First-principles data

| Crystal | Space group | Case | Theory | Theoretical Eg [eV] | experimental value |
|---|---|---|---|---|---|
| Nb4SiCN2 | I4/mmm | - | r²SCAN | 0.00 | - |
| CoNiAl2 | - | thin film exposing the (110) face, slab thickness of about 10 Å | PBE | 0.00 | - |
| La4Hf3ZrO14 | R-3m | - | PBE | 4.15 | - |
| wurtzite silicon carbide | - | (10-10) surface plane, 10.7-Å-thick slab passivated with hydrogen | HSE06 | 3.69 | bulk SiC (2H, P63mc): band gap = 3.2 eV |
| Sc5InN6 | C2/m | (100) surface, 14.3 Å film | PBE | 0.15 | - |
| KTl2Bi3S6 | C2/m | - | r²SCAN | 1.13 | - |
| GeSb2SeTe3 | Cm | - | LDA | 0.23 | - |
| Al2PAs | Pm | - | PBE+D3(BJ) | 1.36 | - |
| In3AsSb2 | P3m1 | (11-20) surface plane, t_film = 4.5 Å | LDA | 1.25 | - |
| In5GaBAlP8 | Pm | - | HSE06@PBE | 1.14 | - |
| TiGe2O6 | C2/c | - | HSE03 | 4.78 | - |
| Hf8B3NO4 | R-3m | - | PBEsol | 0.00 | - |